Calculations on an O atom (bonded to 2 In and 2 Ga; 3.15 Å from the defect) at an O vacancy holding two H (charge 0; as two H on metals; the missing O was bonded to 2 In, 1 Ga and 1 Zn; nearest metals Ga at 2.1 Å, In at 2.2 Å, Zn at 2.3 Å, In at 2.5 Å and Zn at 3.2 Å) in a-InGaZnO4 with HSE06 on r²SCAN geometries (remark: such values missed their lab check; a learned potential made the glass) yield a ¹⁷O QCC (C_Q) of 3.89 MHz. With PBEsol on HSE06 geometries, we obtain for a N self-interstitial paired with an interstitial H atom (N_{i}–H_{i}) in GaN (charge +1, spin 1/2, about C1 symmetry, nucleus: Ga with 4 N at 1.95 to 1.97 Å, 2.91 Å from the atom with the most spin) (remark: the isotropic part lacks core polarization) an isotropic hyperfine parameter a(⁶⁹Ga) of -9.18 MHz and an anisotropic part (A∥ − a_iso)/2 of the ⁶⁹Ga hyperfine interaction of 0.98 MHz. Calculations on the N(CH3)3 adsorbate on Ir(111) with optB88-vdW//rev-vdW-DF2 (remark: the same calculation in rev-vdW-DF2 missed its lab check) yield an E_ads (negative if bound) of -1.47 eV and a formation energy relative to CH4(g), NH3(g) and H2(g) of 1.14 eV. With r²SCAN+rVV10 with PBEsol's Born charges and ε∞, we obtain for TiO2:Si (rutile, 1 Si_Ti in 8 f.u.) (film with 0% biaxial strain in the (110) plane, C2/m symmetry, ideal rutile frame with a ≤ b, single-domain state at constant strain and 0 K) (remark: this method missed its lab check; for one orientation of the dopants; undoped rutile TiO2 comes out much too soft) an average total (electronic + ionic) dielectric constant of 96.2, a through-thickness static relative permittivity of 78.2, a static dielectric constant ε_0 in the a direction of 85.0, a static κ along the b axis of 85.0 and a static relative permittivity along the c axis of 118. With r²SCAN-D4//ωB97X-D3(BJ), we obtain for the gas-phase dissociative ionization e⁻ + Ru(dmbd)(CO)3 → Ru(CO)3 + dmbd⁺ + 2 e⁻ (dmbd: 2,3-dimethylbutadiene) (remark: not checked against measurements) a thermodynamic threshold (T = 0 K) of 11.00 eV. With RPBE, we obtain for the S-doped Σ9 (114)[1-10] symmetric tilt grain boundary in fcc Cu (solute coverage 0.92 atoms/nm²) (remark: the same calculation in r2SCAN missed its lab check; a lower structure may exist) a segregation energy at the most stable site, relative to the most stable site in bulk Cu (negative = bound) of -0.41 eV. With DD-r²SCAN, we obtain for As on Si's site in beta-Si3N4 (P63/m) (net spin 1 μB at charge 0 and 0 μB at charge -1, in a metastable form at charge -1) (remark: one charge is never the lowest (negative U); one vibration describes it poorly; such barriers missed their lab check, and real ones can be far lower) a classical barrier to electron trapping by the defect in charge state 0, from configuration-coordinate curves of 1.60 eV, a non-radiative electron-capture barrier by Marcus theory, starting from charge state 0 of 0.36 eV and a nonradiative hole capture barrier in the Marcus approximation, charge state -1 before capture of 1.24 eV. With ωB97M-V/SMD//B3LYP-D4, we obtain for the first transition state in the aqueous cleavage of the Si-H bond of SiH(GeH3)2-H (a cluster model of SiGe) by F⁻ (3 further explicit waters, etchant at 1 mol/L, associative path; at this point: Si-F forms) a Wiberg bond index of the Si–H bond to the leaving group of 0.93, a q_IAO(central Si) of 0.48 e, a q_IAO(leaving H) of -0.15 e and a WBI(Si–F, forming) of 0.18. With r²SCAN ΔSCF on HSE06 geometries, we obtain for an N atom (bonded to 3 Si at 1.68 to 1.76 Å; 3.8 Å from the defect's centre; 3.7 Å into the amorphous Si3N4 from the interface) at a Si dangling bond (backed by two N and one O) (charge -1; 0.2 Å into the amorphous Si3N4 from the interface) in a stack of SiO2-covered Si3N4 (remark: atoms' shifts narrowly missed their lab check; one small model of the interface) a N 1s core-electron binding energy shift (ΔCEBE), zeroed at the interior average of the amorphous Si3N4 film without the defect of -0.51 eV. Calculations on the reaction HfCp(NMe2)3 → C11H22HfN3* + H* (by C-H scission; HfCp(NMe2)3 = (cyclopentadienyl)tris(dimethylamido)hafnium) at a full inhibitor layer of 3-hexyne (bound by hexyne → C6H9* + ½ H2; 3.4 per nm²) on bare W(110) (1.48 nm² cell, gas at 10 Pa) with transition-state theory on optB88-vdW//r²SCAN+rVV10 (remark: not checked against measurements; a product has no bond to the surface, and might desorb; assumes that the H is carried off; with estimated vibrations) yield a log10(net TOF / s⁻¹) at 150 °C, without competing reactions of -27.7, a log10(net TOF / s⁻¹) at 250 °C, without competing reactions of -23.7 and a log10(net TOF / s⁻¹) at 350 °C, without competing reactions of -21.0. Calculations on the reaction HfCl4 → HfCl3* + Cl* at a full inhibitor layer of 3-hexyne (bound by hexyne + H* → C6H11*; 2.8 per nm²), less one molecule per cell, on Cu2O(100) with 5.6 bridging OH per nm² (a model of copper's native oxide) (1.43 nm² cell) with HSE06-D3(BJ)//r²SCAN+rVV10 (remark: not checked against measurements) yield an energy of the adsorbed products relative to the separated reactants of -1.89 eV. With r²SCAN+rVV10, we obtain for layered hexagonal (held flat) GaN with La on 16.7% of the cation sites (clamped to the wurtzite phase's (0001) plane at 0% biaxial strain, one quasi-random Ga40La8N48 cell) an effective coordination number (ECN) of Ga of 3.3, an average bond length of Ga of 1.895 Å, an effective coordination number (ECN) of La of 4.0, an average bond length of La of 2.351 Å, an effective coordination number (ECN) of N of 2.8 and an average bond length of N of 1.898 Å.